Computed values

Crystal	Symmetry	Functional	Result
AlPd$_{7}$	Fm$\bar{3}$m	HSE06 hybrid DFT	DOS near E$_{F}$ (about ±0.4 eV) 0.782 states/eV per atom
NbW3Mo6	P21/m	DFT (PBEsol)	DOS near E$_{F}$ (about ±0.4 eV) 0.532 states/eV per atom; G$_{VRH}$ 128.1 GPa; Hill Young's modulus E$_{H}$ 333.7 GPa; VRH Poisson's ratio 0.303; longitudinal wave velocity of the polycrystalline aggregate 5.910 km/s; v$_{t}$ (polycrystal) 3.142 km/s